Calculated properties

crystal & system & theory & remark & result \\
\hline
dissociation step *CHC(O)CC(CH)O → *CHC(O)CCO + *CH on the (100) facet of Ir & - & r2SCAN+rVV10//rev-vdW-DF2 & the same calculation in rev-vdW-DF2 missed its lab check & E$_{a}$ from the adsorbed reactant 0.83 eV \\
reaction HfHCp(NH)Cl* → HfHCpCl* + NH* on Hf/N-terminated HfN(100) & - & RPBE//rev-vdW-DF2 & - & E$_{a}$ from the adsorbed reactant 1.86 eV \\
elementary step AlH$_{2}$F* + * → AlHF* + H* on NiAl(100) with Al termination & - & r2SCAN+rVV10//rev-vdW-DF2 & the same calculation in rev-vdW-DF2 missed its lab check & E$_{a}$ from the adsorbed reactant 0.50 eV; E$_{TS}$ − E(gas-phase reactant) -2.43 eV \\
reaction Rh(Me-amd)(CO)2* → Rh(Me-amd)(CO)* + CO* on Rh(111) precovered with 6.4 CH3 per nm² & 1.57 nm² cell, Me-amd: N,N'-dimethylacetamidinate & RPBE//rev-vdW-DF2 & the saddle has no imaginary mode on a rigid slab & E$_{a}$ from the adsorbed reactant 0.17 eV; E$_{TS}$(covered) − E$_{TS}$(clean), both relative to the gas phase 0.76 eV \\
scission of surface-bound SiF$_{2}$CH$_{3}$ into surface-bound CH$_{3}$ and SiF$_{2}$ on the Co/Si termination of CoSi$_{2}$(110) & - & optB88-vdW//rev-vdW-DF2 & the same calculation in rev-vdW-DF2 missed its lab check & E$_{a}$ from the adsorbed reactant 0.89 eV \\
TiI4* dissociation to TiI3* and I* on N(CH3)2-precovered (3.7 nm⁻²), Si-terminated C54-TiSi2(111) & simulation cell of 1.36 nm² in the surface plane & optB88-vdW//rev-vdW-DF2 & the same calculation in rev-vdW-DF2 missed its lab check on clean surfaces' barriers; the surface itself rearranges; the layer rearranges into a higher form than its reference, and a lower one may exist & E$_{a}$ from the adsorbed reactant 1.46 eV; E$_{TS}$ − E(gas-phase reactant) 0.45 eV \\
the reaction SiHCl3* → SiHCl2* + Cl* on Ni/Si-terminated NiSi(111) precovered with 1.3 iPr-amd per nm² & 1.54 nm² cell, iPr-amd: N,N'-diisopropylacetamidinate & RPBE//rev-vdW-DF2 & a lower path, on which other bonds change too, may exist; the reactant is unbound in this method, so this means little & E$_{a}$ from the adsorbed reactant 1.74 eV \\
decomposition CH$_{2}$NH$_{2}$* → CH$_{2}$* + NH$_{2}$* on θ-CuAl$_{2}$(101) with Al/Cu termination & - & r2SCAN+rVV10//rev-vdW-DF2 & the same calculation in rev-vdW-DF2 missed its lab check & E$_{a}$ from the adsorbed reactant 1.34 eV \\
elementary step BH$_{2}$N(C(CH$_{3}$)(NCH$_{3}$))(CH$_{3}$)* → BH$_{2}$* + Me-amd* on the (10$\bar{1}$5) surface of ruthenium & Me-amd: N,N'-dimethylacetamidinate & optB88-vdW//rev-vdW-DF2 & the same calculation in rev-vdW-DF2 missed its lab check; a lower, chelated state may have been missed & E$_{a}$ from the adsorbed reactant 0.77 eV \\
surface reaction SiH$_{4}$* → SiH$_{3}$* + H* on silicon-terminated NiSi$_{2}$(111) precovered with 1.7 PF$_{3}$/nm² & lateral cell area: 1.15 nm² & rev-vdW-DF2 & this method missed its lab check on clean surfaces' barriers & E$_{a}$ from the adsorbed reactant 0.73 eV; E$_{TS}$ − E(gas-phase reactant) 0.49 eV; E$_{TS}$(covered) − E$_{TS}$(clean), both relative to the gas phase -0.11 eV \\
reaction Ru(Cp)* → Ru* + (Cp)* on Al-terminated RuAl(100) precovered with 7.4 Al per nm² & lateral cell area: 1.07 nm² & RPBE//rev-vdW-DF2 & DFT didn't follow the whole path & E$_{a}$ from the adsorbed reactant 2.11 eV; reverse activation energy relative to the separately adsorbed products 0.10 eV \\
HF* dissociation to F* + H* on F-precovered (16.3 nm⁻²) Si-terminated NbSi$_{2}$(10$\bar{1}$2) & lateral cell area: 1.53 nm² & optB88-vdW//rev-vdW-DF2 & the same calculation in rev-vdW-DF2 missed its lab check on clean surfaces' barriers; the surface itself rearranges; the layer has a lower arrangement that the search missed; the barrier may be too high, as the path starts above the reactants' lowest state; the layer rearranges into a higher form than its reference, and a lower one may exist; may include a further rebuilding of the surface & E$_{a}$ from the adsorbed reactant 1.31 eV \\
CH$_{3}$OH* scission to CH$_{2}$OH* + H* on Si-terminated ZrSi$_{2}$ (021) (axis convention c < a < b) & - & rev-vdW-DF2 & this method missed its lab check & E$_{a}$ from the adsorbed reactant 1.43 eV; E$_{TS}$ − E(gas-phase reactant) 0.69 eV \\
reaction Sc(Me-amd)(Cp)* → Sc(Cp)* + Me-amd* on Sc/Si-terminated ScSi(010) (axes c < a < b) & Me-amd: N,N'-dimethylacetamidinate & rev-vdW-DF2 & this method missed its lab check & E$_{a}$ from the adsorbed reactant 1.98 eV \\
MoOCl$_{4}$* → MoCl$_{4}$* + O* on Mo(321) already carrying 7.2 × 10¹⁴ CO/cm² & lateral cell area: 1.11 nm² & optB88-vdW//rev-vdW-DF2 & the same calculation in rev-vdW-DF2 missed its lab check on clean surfaces' barriers; the layer rearranges into a higher form than its reference, and a lower one may exist; it may split as it lands; the saddle has no imaginary mode on a rigid slab; further bonds break past the saddle & E$_{a}$ from the adsorbed reactant 0.18 eV \\
SiH$_{3}$CH$_{3}$* → SiH$_{2}$CH$_{3}$* + H* step on a CoSi(100) slab with Co/Si termination and 2.6 acac per nm² already adsorbed & 1.56 nm² cell, acac: acetylacetonate & optB88-vdW//rev-vdW-DF2 & the same calculation in rev-vdW-DF2 missed its lab check on clean surfaces' barriers; the top lies below the separated reactants or products & E$_{a}$ from the adsorbed reactant 0.14 eV; reverse activation energy relative to the separately adsorbed products -0.18 eV \\